First-principles data

## CuAl2 [I4/mcm], V_Cu–He complex, He adjacent to 10 Al and 3 Cu, one Al_Cu antisite formed by Al vacating its own site
PBEsol on rescaled r²SCAN geometries results
remark: not checked against measurements
binding energy of interstitial helium to the vacancy excluding ZPE (positive for attraction): 0.48 eV
He–vacancy binding energy (relative to interstitial He, positive for attraction, with r2SCAN ZPE correction): 0.48 eV